Calculated properties

We ran PBEsol on MoCoPt2 in Cmcm and found that its energy of mixing ΔE_mix (reference states: MoCo3 and MoPt3, both in space group P63/mmc) is 2.128 meV per atom, its polycrystalline Poisson's ratio ν (Hill average) is 0.335, its longitudinal acoustic velocity (polycrystalline average) is 5.116 km s⁻¹, its polycrystalline transverse sound velocity is 2.551 km s⁻¹ and its θ_D^el is 355.3 K.